Simulation summary

[PW6B95-D3(BJ)//ωB97X-D3(BJ)] intermediate in the gas-phase ligand metathesis TiHI3 + BH3 → TiH2I2 + BH2I, spin multiplicity 1, containing both the breaking and the forming bonds (remark: not checked against measurements): relative enthalpy ΔH at 298 K (isolated reactants taken as zero) = -114.5 kJ mol⁻¹
[r2SCAN+rVV10] HfO2(-111) (monoclinic, chlorinated surface, 9.2 Cl/nm²), ligand transfer Cl* + Htfac → tfac* + HCl (tfac = trifluoroacetylacetonate), which hands tfac to a top Hf atom (originally bonded to 4 O and 3 Cl), 1.31 nm² supercell (remark: not checked against measurements; includes the strain of a crowded layer): pre-reaction adsorption energy, negative for a bound state = -0.55 eV
[r2SCAN+rVV10//rev-vdW-DF2] CFO adsorbed on Ir(100) (remark: the same calculation in rev-vdW-DF2 missed its lab check): ΔE_f [H2O(g)/CH4(g)/HF(g)/H2(g) reference] = 1.28 eV
[LDA] o-Hf0.5Zr0.5O2 (Pca2₁, polar), polar-phase (011) in-plane lattice, ε_∥ = +3%, this phase in its lowest-energy epitaxial orientation, single quasirandom Hf16Zr16O64 supercell (remark: not checked against measurements): shortest axis of the pseudocubic unit cell = 5.004 Å, median of the three pseudocubic lattice parameters = 5.041 Å, largest pseudocubic lattice parameter = 5.354 Å
[r2SCAN] amorphous Ga-Zn mixed oxide with a molar Ga-to-Zn ratio of 1:1, O atom (neighbours Ga at 1.87 Å (which has 4 O), Ga at 1.88 Å (3 O), Ga at 1.91 Å (4 O); 3.26 Å from the defect) at an O vacancy holding one H (charge 0; as H on metal; the missing O was bonded to 1 Ga and 2 Zn; nearest metals Zn at 1.6 Å, Ga at 1.9 Å, Zn at 1.9 Å, Ga at 3.3 Å and Ga at 3.4 Å) (remark: not checked against measurements; a learned potential made the glass; this form is never the stable one in HSE06): Fermi contact coupling A_iso of ¹⁷O = -123 MHz, principal ¹⁷O hyperfine coupling constant of smallest magnitude = -111 MHz, principal ¹⁷O HFCC (middle in magnitude) = -111 MHz, principal ¹⁷O HFCC (largest in magnitude) = -147 MHz
[r2SCAN+rVV10] Mn_3 cluster on W(110) with a 1/2 ML (2×1) O overlayer in threefold hollows, minimum-energy geometry found, adsorbate–surface reaction allowed (remark: it reacts with the surface, and a lower structure may well be missing): min. d(Mn–Mn), intracluster = 2.66 Å, distance to the nearest surface O atom = 1.85 Å, cluster net charge from Bader analysis = 2.76 e, Hirshfeld-partitioned net spin moment on the supported cluster = 3.6 μB, binding energy of the cluster to the surface, relative to the free cluster in the same frozen geometry (positive if bound) = 7.68 eV
[r2SCAN with a full core hole] In-Ga-Zn oxide (amorphous, 2:1:1 metal atomic ratio), O atom (neighbours In at 2.10 Å (which has 5 O), In at 2.12 Å (5 O), In at 2.25 Å (6 O), In at 2.41 Å (6 O)), melt-quench model no. 5, without defects, 1 eV smearing, energy calibration from the experimental ZnO peak position (remark: such values missed their lab check; a learned potential made the glass): O K-edge onset energy (σ = 0.25 Mb) = 531.75 eV, center of mass of the O K-edge XAS spectrum between 528 and 548 eV = 537.91 eV, photon energy of the 1st of 2 absorption maxima at the oxygen K edge = 533.7 eV, energy position of oxygen K-edge XANES peak 2 of 2 = 538.5 eV
[RPBE//rev-vdW-DF2] *N2H4 → *NH2NH + *H over Rh(100) (remark: not checked against measurements): reaction energy with each species adsorbed separately = -0.23 eV
[r2SCAN on HSE06 geometries] sapphire (Al2O3), Tc_Al defect, charge +1, spin 3/2, about C3 symmetry, nucleus: Tc with 6 O at 1.96 to 2.00 Å, part of the defect and with the most spin: spin density integrated over the atom's Voronoi cell = 2.330 electrons
[PBEsol] BN (space group F-43m), Cr_i defect, electrically neutral (remark: from a small supercell, whose images affect the defect strongly; rough, as a distortion around the defect is nearly unstable): spring constant along the line from chromium to the 6th closest nitrogen atom = 15.6 eV/Å²
[r2SCAN+rVV10] one V adatom on free-standing monolayer 1H-MoS2 with one Mo replaced by Re, adsorption minimum, periodically repeated 81-atom sheet: E_HOMO − E_vac (atom side) = -4.37 eV, E_LUMO vs. vacuum level on the side with the atom = -3.98 eV
[r2SCAN with HSE06 band edges] YAl3N4 (space group Cm), Au on Y's site, an ordered alloy (remark: spin-orbit coupling matters here, and is left out; less sure for a partly filled d or f shell; the host's gap may be too narrow): ε(−/0) − E_v = 1.75 eV, E_c − ε(−/0) = 1.96 eV, ε(2−/−) − E_v = 2.53 eV, E_c − ε(2−/−) = 1.18 eV
[r2SCAN+rVV10] rock-salt GaN co-doped with 16.7 at.% Be and 16.7 at.% Ge (cation basis), unstressed, disorder represented by a single Ga32Be8Ge8N48 quasirandom cell: average volume per cation = 18.39 Å3
[r2SCAN on HSE06 geometries] monoclinic ZrO2 (space group P21/c), N on O's site next to Sc on Zr's site, charge +1, spin 1/2, on the O site with 3 Zr at a mean 2.09 Å, about C1 symmetry, nucleus: Zr with 7 O at 2.08 to 2.28 Å, 3.14 Å from the atom with the most spin: quadrupolar coupling constant of ⁹¹Zr = -43.6 MHz, spin density integrated over the atom's Voronoi cell = 0.008 electrons
[one-shot HSE06 on r2SCAN+rVV10 orbitals and geometries] freestanding (100)-oriented cubic fluorite CeO2 (Fm-3m) film 6 cation layers thick, ε_∥ = +2% (biaxial), no surface passivation (remark: not checked against measurements; the k-mesh can miss a band edge): average ionization potential of the two surfaces = 7.66 eV
[LAK ΔSCF on r2SCAN geometries] amorphous In-Ga-Zn oxide (In:Ga:Zn = 10:1:1), Zn atom (neighbours O at 1.93, 1.93, 1.96 and 2.08 Å; nearest metal In at 2.95 Å; 2.21 Å from the defect) at an O vacancy (charge +2; the missing O was bonded to 3 In and 1 Zn; nearest metals In at 2.0 Å, Zn at 2.2 Å, In at 2.2 Å, In at 2.9 Å and Zn at 3.1 Å) (remark: not checked against measurements; a learned potential made the glass; includes a lasting rearrangement of the glass; without the cell's charged background, about 0.2 eV higher per unit of positive charge): Zn 2p core-level binding energy shift relative to the Zn average in the defect-free film = 0.26 eV
[DD-RSH-CAM] Al7InN8 (space group Cm), vanadium substitutional on Al, chemically ordered alloy, 4b site, 4 N neighbors, mean bond length 1.90 Å (remark: less sure for a partly filled d or f shell; this method missed its lab check): ε(+/2+) − E_v = 1.19 eV, E_c − ε(+/2+) = 4.03 eV, ε(0/+) − E_v = 2.17 eV, E_c − ε(0/+) = 3.05 eV, ε(−/0) − E_v = 4.77 eV, E_c − ε(−/0) = 0.45 eV
[r2SCAN ΔSCF] β-Ga2O3 (space group C2/m), (Li_Ga–V_O) defect complex, charge 0, on the O site with 3 Ga at 1.84 to 1.94 Å and the Ga site with 4 O at 1.84 to 1.87 Å, atom: Ga with 5 O at 1.89 to 2.03 Å, 2.2 Å from the defect (remark: such values missed their lab check, which had only other elements): Ga 2p binding energy shift with respect to the corresponding site in the pristine bulk = 0.65 eV, Ga 2p core-level binding energy shift relative to the average over Ga sites in the perfect crystal = 0.60 eV, Ga 2p initial-state CLS vs. the equivalent site in defect-free bulk = 0.72 eV, core-hole screening component of the gallium 2p XPS chemical shift vs. the same crystallographic site in the defect-free crystal = -0.07 eV
[r2SCAN] amorphous In-Zn oxide (In:Zn = 2:1), Zn atom (bonded to 4 O; 3.96 Å from the defect) at an O vacancy (charge +2; the missing O was bonded to 3 In; nearest metals In at 2.0 Å, In at 2.5 Å, In at 3.4 Å, In at 3.5 Å and In at 3.7 Å) (remark: such values missed their lab check; a learned potential made the glass): C_Q(⁶⁷Zn) = 21.5 MHz, asymmetry η_Q of the quadrupole coupling tensor = 0.43
[HSE06 on r2SCAN geometries] 4H-SiC:O (P63mc, [O] = 3.0×10²¹ cm⁻³, 6.25% of Si sites), r2SCAN cell dimensions of the dopant-free crystal, periodic neutral dopants, k site 4-fold coordinated by C, local point group m, spin-orbit effects excluded (remark: not checked against measurements; the structure may be peculiar to so small a cell; another form is close in energy, and other methods may prefer it): shift on doping of the fourth-lowest level into which the conduction band edge splits = 0.746 eV, percentage spectral weight of the fourth-lowest split CBM level = 11 %
[r2SCAN+rVV10] GaN(10-10), with one OH on each top Ga and one H on each top N, after adsorbing 1.0 HCl per nm², 0.99 nm² cell (remark: a rebuilt layer, which a real surface needn't reach; from a provisional projection): ⟨ICOHP⟩ of H–N bonds, added H bound to 1 N = -8.80 eV, average covalent bond order ICOBI between H and N for newly added H bonded to 1 N = 0.89
[RPBE on r2SCAN geometries] initially clean Mo(110) surface with S at a coverage of 4.8 × 10¹⁴ cm⁻², recoil ejection of Mo from the surface, θ = 0° kick along the outward normal to Mo, anchored by 10 Mo-Mo and 1 Mo-S bonds, 1.83 Å below the highest atom, 0.84 nm² cell, 0 K (remark: the same calculation in r2SCAN missed its lab check on differences between elements' cohesive energies): unrelaxed binding energy of Mo (cost of removal as a neutral atom, all atoms fixed) = 6.85 eV
[binary-encounter-Bethe (BEB) theory on Hartree-Fock orbitals with an ωB97M-V threshold] gaseous TeMeBr, name: bromo(methyl)tellurium (remark: this method missed its lab check): σ_max (total electron-impact ionization) = 12.2 Å²
[HSE06 on r2SCAN geometries] Ge (space group Fd-3m), interstitial Cu at the 90° Shockley partial, Burgers vector 1/6⟨112⟩, line along ⟨110⟩, glide plane (111), core structure: glide set, with the single-period reconstruction, one defect per 16.1 Å of line (remark: not checked against measurements; an electronic state is unsure): stable q (core site, E_F − E_V = E_g/2) = -1 e, lowest-formation-energy charge state in the bulk crystal, E_F at midgap = 1 e, ε(+1/-1) − E_VBM,bulk at the core = 0.30 eV
[HSE06] atomic gold adsorbed on suspended monolayer 2H-WS2 subjected to 2% equibiaxial tension (remark: the carrier is lower when delocalised; such values missed their lab check): ε(−/0) − E_v = 2.18 eV, E_c − ε(−/0) = -0.30 eV, charge-state transition energy E(0/-1) on the absolute vacuum scale = -3.85 eV
[DD-RSH-CAM] YAG (Al5Y3O12) (space group Ia-3d), Re_Al defect, 16a site, CN = 6 (O), d_avg = 1.92 Å (remark: spin-orbit coupling matters here, and is left out; less sure for a partly filled d or f shell; the host's gap may be too wide): ε(2+/3+) − E_v = 2.12 eV, E_c − ε(2+/3+) = 5.96 eV, ε(+/2+) − E_v = 2.95 eV, E_c − ε(+/2+) = 5.13 eV, ε(0/+) − E_v = 6.15 eV, E_c − ε(0/+) = 1.93 eV
[PBE0-D3(BJ)//ωB97X-D3(BJ)] gas-phase proton-transfer reaction TaHBr4 + H2 → TaH2Br3 + HBr (remark: the same calculation in ωB97M-V missed its lab check on transition metals' reaction enthalpies): reaction enthalpy ΔH_r (298 K) = 131.8 kJ mol⁻¹
[ωB97M-V/SMD//B3LYP-D4] first reaction intermediate formed when the HF2⁻ ion cleaves the Si-O bond of Si(OSiH3)F2-OSiH3 (a model cluster for SiO2) in aqueous solution, 4 further explicit waters, etchant at 1 mol/L, associative path; at this point: adduct: Si-O Wiberg bond order (bond to the leaving group) = 0.66, IAO-derived charge of the silicon center = 1.99 e, q_IAO(leaving O) = -1.00 e
[r2SCAN] amorphous Ga-Zn mixed oxide with a molar Ga-to-Zn ratio of 2:1, O atom (bonded to 2 Ga and 1 Zn; 2.80 Å from the defect) at an O vacancy holding two H (charge +2; as one H on metal and a hydroxyl; the missing O was bonded to 2 Ga and 1 Zn; nearest metals Ga at 1.8 Å, Ga at 1.9 Å, Zn at 3.2 Å, Ga at 3.4 Å and Ga at 3.5 Å) (remark: not checked against measurements; a learned potential made the glass; without the cell's charged background, about 0.2 eV higher per unit of positive charge; with the core hole its sign may differ): ΔE_B(O 1s, initial state) with respect to the pristine-film O average = -0.09 eV, initial-state chemical shift of the O 1s XPS binding energy from the same atom's defect-free value = 0.29 eV
[r2SCAN+rVV10] one S atom on free-standing monolayer 1H-WS2 with one S vacancy in the upper face, as landed from underneath: height h relative to the sheet's mid-plane (positive above) = -3.50 Å, net Bader charge of sulfur = -0.18 e, site-projected magnetic moment of S inside its PAW sphere = 0.00 μB, shortest distance from the guest S to the sheet's S = 1.93 Å, maximum displacement d_max of any atom in the sheet = 0.09 Å, total spin magnetic moment = 0.00 μB
[HSE06-D3//r2SCAN+rVV10] MgCp2 adsorbed on bare anatase TiO2(101), coverage 0.86 per nm², intact (remark: not checked against measurements; partly dissociated, with a bond stretched by over 18%): adsorbate binding energy E_b (more negative = stronger binding) = -1.71 eV
[PW6B95-D3(BJ)//ωB97X-D3(BJ)] gas-phase reaction between Al(C2H5)3 and CF3 yielding Al(C2H4)(C2H5)2 and CHF3 by abstraction (remark: the same calculation in ωB97M-V missed its lab check on activation energies): enthalpy barrier at 298 K with respect to the free reactants on the doublet potential energy surface = 5.7 kJ mol⁻¹